Calculated properties

r2SCAN ΔSCF on r2SCAN+rVV10 geometries gives a C atom (in C6H14O2Ti; bonded to 3 H and C; 2.4 Å above the adsorbate-free surface's top heavy atom; one of 2 alike) of the adsorbed product of the step O-H* + O-Ti(OiPr)3* → (O)2Ti(OiPr)2* + iPrOH (earlier: Ti(OiPr)4 binds at O-H and loses OiPr as iPrOH) on hydroxylated (-111) face of monoclinic-phase HfO2 bearing 2.3 terminal and 2.3 bridging OH groups per square nanometer (θ = 0.76 nm⁻²) (remark: its lab check passed, but had no case like this; the product may have lower forms) a core-level C 1s binding energy (from the vacuum level of the adsorbate-free surface, calibrated to one measured line) of 289.41 eV. rev-vdW-DF2 gives a 2-atom Nb cluster on α-cristobalite SiO2(101) with 2.4 OSiMe3 and 2.4 OH per nm² (lowest form found, unreacted with the surface) (remark: the same calculation in r2SCAN+rVV10 missed its lab check; may include a change of the surface itself; an atom lies within the surface; rests on an intact structure that is metastable against reacting with the surface; the program warned about an electronic state; the flat form isn't level) a binding energy per atom against free atoms (positive if bound) of 3.17 eV. HSE06 predicts that the Mg_Ga-V_N associate in alpha-GaN (N↑ − N↓ equivalent to 0 μB at q = +2 and 1 μB at q = +1) (remark: one charge is never the lowest (negative U); such values missed their lab check) has an emission width at 0 K (electron capture at charge +2) of 0.42 eV. LAK on r2SCAN geometries predicts that an O atom (bonded to 1 Ga and 3 Zn at 1.88 to 2.13 Å) in amorphous gallium-zinc oxide (1:2 Ga:Zn) (quenched structure 3, no defects) (remark: such values missed their lab check; a learned potential made the glass) has a quadrupole coupling C_Q of ¹⁷O of -2.90 MHz. ωB97M-V/SMD//B3LYP-D4 with no outer waters predicts that the aqueous conversion of [Co(C2H4NO2)3]⁻ (octahedral, quartet, ligand bound by 3 amine N and 3 carboxyl O) to [Co(C2H4NO2)3]⁻ (square pyramidal, doublet, ligand bound by 3 amine N and 2 carboxyl O) (ligand, in any protonation state: glycinate) (remark: not checked against measurements) has a standard Gibbs energy change at 25 °C of 66.1 kJ/mol. r2SCAN on HSE06 geometries predicts that Li on Zn's site next to interstitial F in InGaZnO4 (space group P2/m) (Ga and Zn ordered in rows, charge -1, spin 1/2, about C1 symmetry, nucleus: In with 6 O at 2.14 to 2.23 Å, 5.04 Å from the atom with the most spin) (remark: the sign means little, as η is near 1) has a quadrupole coupling eQVzz/h of ¹¹⁵In of -147 MHz. binary-encounter-Bethe (BEB) theory on Hartree-Fock orbitals with an ωB97M-V threshold gives gaseous Pd(NH2)(hfac) (name: amido(hexafluoroacetylacetonato)palladium) (remark: not checked against measurements) a total electron-impact ionization cross section at 70 eV of 20.6 Å², a total electron-impact ionization cross section at 100 eV of 21.8 Å², a total electron-impact ionization cross section at 200 eV of 19.6 Å², a total electron-impact ionization cross section at 500 eV of 12.8 Å² and a total electron-impact ionization cross section at 1000 eV of 8.08 Å². HSE06 ΔSCF on r2SCAN+rVV10 geometries predicts that an F atom (bonded to Cl) of intact adsorbed ClF3 on hydroxylated monoclinic ZrO2(-111) surface (4.5 bridging OH/nm²) (θ = 0.75 nm⁻²) (remark: its lab check passed, but had no case like this; at best metastable, as a reacted form is lower; less sure, as electrons probably drifted into a level that the hole pulls down) has a core-level F 1s binding energy (from the vacuum level of the adsorbate-free surface, calibrated to one measured line) of 688.55 eV. LC-ωPBE-D3(BJ)/SMD//B3LYP-D4 predicts that the oxidation of the Ge–Ge bond in the germanium cluster model GeH2(GeH3)–GeH3 by HO2⁻ in aqueous solution (microsolvated by 2 additional waters, 1 mol/L etchant, concerted oxidation) (remark: this method missed its lab check; the change with temperature is unreliable; ωB97M-V's barriers for Ge and SiGe are far above those from measured etch rates) has a log10 of the Eyring rate per bond in s⁻¹ (80 °C, 1 mol/L of etchant) of -10.9. r2SCAN predicts that the Mg_Ga-O_P associate in zinc blende GaP (charge -1, Cs symmetry, local vibrational mode: the highest of 3, shared by the defect's O and Mg) has a share of the mode's kinetic energy (on the defect's O) of 0.74, a share of the mode's kinetic energy (on the defect's Mg) of 0.22 and an angle of the motion from a ⟨111⟩ direction (for the defect's O) of 24 degrees. HSE06 predicts that an As dangling bond (backed by two Ga) with added SH near the interface of Al2O3 on As-terminated GaAs(001) (at a depth of 0.7 Å in GaAs, measured from interface 1 between its upper As-terminated (001) face and Al2O3) (remark: one site in one model; one charge is only metastable; a lower structure may be missing; the passivant doesn't stay bonded at the defect; the defect moves or rebonds away from this site; this method missed its lab check) has a transition level above valence band of GaAs (+1/0) of -0.69 eV. LAK on r2SCAN geometries predicts that an O atom (of a hydroxyl; neighbours Ga at 2.09 Å (which has 5 O), In at 2.13 Å (6 O), In at 2.48 Å (5 O); H at 0.964 Å; 0.96 Å from the defect) at interstitial H (charge -1; as a hydroxyl; nearest metals Ga at 2.3 Å, Ga at 2.4 Å, In at 2.5 Å, Ga at 2.6 Å and In at 2.9 Å) in amorphous In-Ga-Zn oxide (In:Ga:Zn = 1:2:1) (remark: such values missed their lab check; a learned potential made the glass; metals trap two of the electrons, and in HSE06 such forms are almost never as stable as charge +1; includes a lasting rearrangement of the glass) has a quadrupole coupling C_Q of ¹⁷O of -6.01 MHz and a field-gradient asymmetry η of 0.70. RPBE on rescaled r2SCAN geometries predicts that a free-standing 0.47 nm diameter [100] nanowire of Os2Al3 intermetallic (space group I4/mmm, No. 139) (4 atoms/cell, cell formula Al2Os2, 300 K, I ∥ wire axis) (remark: not checked against measurements; the relaxation wasn't fully converged) has a ballistic conductance of 3.03 G₀, a ballistic conductance per cross-sectional area of 1.30 ×10¹⁵ S/m², a ratio to the bulk's ballistic conductance per area of 2.43, a ratio to the bulk's conductivity (at the same constant relaxation time) of 2.88 and a share of the ballistic conductance in the majority spin channel of 34 %. transition-state theory with Eckart tunneling on PBE0-D3(BJ)//ωB97X-D3(BJ) gives the gas-phase ligand exchange WOF4 + GeH4 → WH(O)F3 + GeH3F (remark: not checked against measurements) a log10 of the rate constant in cm³ molecule⁻¹ s⁻¹ (100 °C, high-pressure limit) of -28.5, a log10 of the rate constant in cm³ molecule⁻¹ s⁻¹ (200 °C, high-pressure limit) of -25.2, a log10 of the rate constant in cm³ molecule⁻¹ s⁻¹ (300 °C, high-pressure limit) of -23.1 and a log10 of the rate constant in cm³ molecule⁻¹ s⁻¹ (400 °C, high-pressure limit) of -21.5. RPBE on r2SCAN+rVV10 geometries gives one Cd atom on free-standing monolayer 1H-MoTe2 with one Mo vacancy (remark: the same calculation in r2SCAN+rVV10 missed its lab check) a binding energy (at its deepest site, against the free atom, positive if bound) of 0.47 eV, an energy relative to the free atom (at the transition state for passing through) of 0.52 eV, an energy relative to an adatom on the pristine sheet (at its deepest site) of -0.61 eV and an energy relative to an adatom on the pristine sheet (at the transition state for passing through) of 0.37 eV. r2SCAN predicts that the As_Ge-H_i associate in diamond-cubic Ge (space group Fd-3m, No. 227) (at the measured lattice, charge 0, C3v symmetry, local vibrational mode: the 2nd highest of 2, a bend or wag of H across its bond to Ge, 2-fold degenerate) (remark: the cell may be too small) has a share of the mode's kinetic energy (on the defect's H) of 0.99. harmonic transition-state theory on r2SCAN+rVV10//rev-vdW-DF2 predicts that the reaction Ni(iPr-dad)2* → Ni(CH3CH(CH2)NCHCHNCH(CH3)CH3)(iPr-dad)* + H* on Al-terminated NiAl(100) (iPr-dad: 1,4-diisopropyl-1,4-diazabutadiene) (remark: the same calculation in rev-vdW-DF2 missed its lab check on barriers) has a log10 of the forward rate constant in s⁻¹ (200 °C) of 1.3, a log10 of the forward rate constant in s⁻¹ (300 °C) of 3.3, a log10 of the forward rate constant in s⁻¹ (400 °C) of 4.8, a log10 of the backward rate constant in s⁻¹ (300 °C, per site at unit coverages) of -29.8 and a log10 of the reaction probability per collision from the gas (300 °C) of 0.0. DD-PBE0 on r2SCAN+rVV10 geometries gives perovskite SrZrO3:Ce (1 Ce_Zr per 8 f.u.) (fully relaxed, space group P-1) (remark: not checked against measurements) a theoretical band gap of 4.9 eV. ωB97X-D3(BJ) predicts that the gas-phase silylation Ni(Me-amd)2 + Si2H6 → Ni(Me-amd)(SiH3) + SiH3N(C(CH3)(NCH3))(CH3) (Me-amd: N,N'-dimethylacetamidinate) (remark: spin-contaminated) has a transition-state entropy at 298 K and 1 bar (relative to the separated reactants, singlet path, step 1 of 2) of -174.4 J/(mol K) and a zero-point contribution to the transition-state enthalpy (relative to the separated reactants, singlet path, step 1 of 2) of 6.8 kJ/mol. PBEsol ΔSCF on r2SCAN+rVV10 geometries predicts that a C atom (bonded to 3 H and N; one of 8 alike) of intact adsorbed Zr(NMe2)4 on Ir(111) (clean surface) (θ = 0.98 nm⁻²) (remark: not checked against measurements) has a core-level C 1s binding-energy shift (relative to C bonded to 3 H and N in gaseous Zr(NMe2)4, a mean over 8 such atoms, after adding the adsorbate-free surface's work function) of -0.61 eV. HSE06 predicts that a Ta_i center in sapphire (Al2O3) (charge 0, spin 1/2, about C1 symmetry, nucleus: Ta with 6 O at 2.16 to 2.22 Å and 2 Al at 2.31 Å, part of the defect and with the most spin) (remark: transition-metal guests' couplings missed their lab check; much of the isotropic part may be the PAW potential's error; the PAW potential made test molecules' isotropic parts too large; the orbital term is left out, and may be large; the isotropic part lacks core polarization; in a test radical the isotropic part was over 25% off the all-electron value) has a principal ¹⁸¹Ta hyperfine value (smallest in size) of -214 MHz, a principal ¹⁸¹Ta hyperfine value (middle in size) of -290 MHz and a principal ¹⁸¹Ta hyperfine value (largest in size) of -362 MHz. r2SCAN+rVV10 on r2SCAN geometries predicts that an interstitial Ir atom in phosphosilicate glass with P/Si ratio 1/8 (net charge +1, Fermi energy at midgap, cell average over ground-state sites) (remark: not checked against measurements; the glass is a bond-switching model) has a solution energy (against bulk Ir) of 5.22 eV and a solution energy (against a free Ir atom) of -2.36 eV. r2SCAN gives an O atom (bonded to 2 Ga and 1 Zn; 2.70 Å from the defect) at an O vacancy with one H 3.9 Å away (charge -1; as H on metal; the missing O was bonded to 3 Ga; the metals nearest to the vacant site are Ga at 1.3 Å, Ga at 1.5 Å, Zn at 1.8 Å, Zn at 3.2 Å and Zn at 3.3 Å) in amorphous Ga-Zn oxide (Ga:Zn = 1:1) (remark: not checked against measurements; a learned potential made the glass; metals trap two of the electrons; without the cell's charged background, about 0.2 eV higher per unit of positive charge; with the core hole its sign may differ) an initial-state O 1s binding-energy shift (relative to its element's mean in the defect-free film) of -0.34 eV and an initial-state O 1s binding-energy shift (relative to the same atom without the defect) of 0.19 eV. r2SCAN on r2SCAN+rVV10 geometries predicts that a free-standing (0001) film of 7 cation layers cut from wurtzite (P63mc) ZnO (2×2 cell, with 2 × (OH⁻ added on the positive face and H⁺ added on the negative face), doped with 2 N for O and 1 O vacancy per 36 Å² cell, dopants in the outermost cation layer at the polarization's negative face) (remark: not checked against measurements) has a solution energy (taking up NH3 and giving off H2O) of 1.787 eV per N. r2SCAN predicts that an O atom (bonded to 4 In; 2.92 Å from the defect) at interstitial H (charge -1; as H on metal; nearest metals In at 1.8 Å, In at 2.3 Å, In at 2.7 Å, In at 3.0 Å and Ga at 3.2 Å) in amorphous InGaZnO_x (In/Ga/Zn molar ratio 3/1/1) (remark: such values missed their lab check; a learned potential made the glass; usually not the lowest form at this charge) has a quadrupole coupling C_Q of ¹⁷O of -1.58 MHz and a field-gradient asymmetry η of 0.53. r2SCAN gives interstitial O next to a vacancy of Al in Al3Ta (space group I4/mmm) (vacancy on the 2b Al site, D022 structure) (remark: not checked against measurements; probably only metastable against splitting into two defects) a formation energy relative to that of O's most stable site (extreme Al-rich limit, where a native defect costs no energy) of 3.59 eV, a formation energy relative to that of O's most stable site (extreme Ta-rich limit, where a native defect costs no energy) of 0.72 eV and a formation energy relative to that of O's most stable site (chemical potentials midway between their two extremes) of 1.94 eV. r2SCAN predicts that an In atom (bonded to 6 O; 3.81 Å from the defect) at interstitial H (charge -1; as H on metal; nearest metals Zn at 1.6 Å, In at 1.8 Å, Zn at 2.4 Å, Zn at 2.9 Å and Zn at 3.1 Å) in amorphous In-Zn oxide (In:Zn = 1:2) (remark: not checked against measurements; a learned potential made the glass; usually not the lowest form at this charge; without the cell's charged background, about 0.2 eV higher per unit of positive charge; with the core hole its sign may differ) has an initial-state In 1s binding-energy shift (relative to its element's mean in the defect-free film) of -0.30 eV and an initial-state In 1s binding-energy shift (relative to the same atom without the defect) of -0.07 eV. r2SCAN+rVV10 gives a surface Ta atom (bonded to 3 N, and to Cl and Mo of the adsorbate; 0.1 Å above the adsorbate-free surface's top heavy atom) beside reacted MoCl5 (split into Cl2Mo (on Ta) and 3 × Cl (on Ta)) on bare θ-TaN(0001), ending in Ta (θ = 1.12 nm⁻²) (remark: the surface is metastable, as it has a lower form; other products may be lower) a shortest bond length Ta-N of 2.23 Å, a longest bond length Ta-N of 2.30 Å, a bond length Ta-Cl (to the adsorbate) of 2.56 Å and a bond length Ta-Mo (to the adsorbate) of 2.98 Å. HISS gives an As_i center in cubic GaAs (overall spin moment 0 μB when the defect charge is +1, 1 μB when it is 0, metastable arrangement when it is +1) (remark: this method missed its lab check) a transition level above valence band (+1/0) of 0.45 eV and a transition level below conduction band (+1/0) of 1.26 eV. HSE06 gives a Cu_Ti center in anatase (TiO2) (N↑ − N↓ equivalent to 3 μB at q = 0 and 2 μB at q = -1) (remark: the same atoms are lower as another defect; the host itself traps this carrier about as well) a transition level above valence band (0/-1) of 0.83 eV and a transition level below conduction band (0/-1) of 2.85 eV. r2SCAN predicts that Se on Si's site next to interstitial Cl in diamond cubic Si (space group Fd-3m) (charge 0, Cs symmetry, local vibrational mode: the only one, mainly a stretch of Si-Cl) (remark: a nearby empty level may soften the modes too much) has an isotope shift of the harmonic wavenumber (³⁷Cl in place of ³⁵Cl at the defect's Cl) of -6.7 cm-1 and an isotope shift of the harmonic wavenumber (³⁰Si in place of ²⁸Si at a Si 2.05 Å from the defect's Cl) of -7.9 cm-1. ωB97X-D3(BJ) gives the protolysis reaction NbI5(g) + (CH3)2NNH2(g) → Nb(CH3N(CH3)NH)I4(g) + HI(g) a reaction entropy at 298 K and 1 bar of -28.6 J/(mol K) and a zero-point contribution to the reaction enthalpy of -13.4 kJ/mol.